First-principles data

O vacancy near the amorphous HfO2/amorphous InGaZn4O7 interface, a-InGaZn4O7 side, 2.0 Å from interface 2, local coordination 1 Ga + 1 In + 2 Zn
functional: HSE06
remark: one site in one model; a metastable level; the glass itself may hold the carrier; includes a wider rearrangement of the stack; not converged with the cell's size; this method missed its lab check; includes rebonding
vertical charge transition level above the VBM of amorphous InGaZn4O7 (charge +1 → 0): 3.15 eV
ionic relaxation energy in charge state 0 after a vertical transition from charge state +1: 1.23 eV
vertical charge transition level above the VBM of amorphous InGaZn4O7 (charge 0 → +1): 0.47 eV
ionic relaxation energy in charge state +1 after a vertical transition from charge state 0: 1.46 eV
ΔQ = (Σ mi ΔR_i²)^½ between charge states +1 and 0: 14.4 amu^½ Å

O vacancy near the amorphous Al2O3/amorphous InGaZn4O7 interface, at a depth of 1.4 Å in amorphous InGaZn4O7 from interface 2, with 2 In and 2 Zn nearest neighbors
functional: HSE06
remark: one site in one model; a metastable level; the glass itself may hold the carrier; this method missed its lab check; includes rebonding
vertical charge transition level above the VBM of amorphous InGaZn4O7 (charge +1 → 0): 2.96 eV
ionic relaxation energy in charge state 0 after a vertical transition from charge state +1: 0.97 eV
vertical charge transition level above the VBM of amorphous InGaZn4O7 (charge 0 → +1): 0.80 eV
ionic relaxation energy in charge state +1 after a vertical transition from charge state 0: 1.19 eV
ΔQ = (Σ mi ΔR_i²)^½ between charge states +1 and 0: 6.0 amu^½ Å